AgCu (#194), on the lattice of SnCu | BEEF-vdW | electronic density of states near the Fermi level (within about 0.2 eV): 0.303 states/eV per atom | ⟨vF⟩: 8.665 10⁵ m/s
F6SnZn (#149) | DFT (r2SCAN) | static dielectric constant ε0: 6.1